{"formula": "a-Ga2O3-GeO2-WO3 (32.2 mol% GeO2 and 28 mol% WO3, balance Ga2O3)", "xc": "r2SCAN with HSE06's shift", "remark": "a learned potential made the glass", "theoretical Tauc gap [eV]": 4.26, "refractive index at 633 nm": 1.869}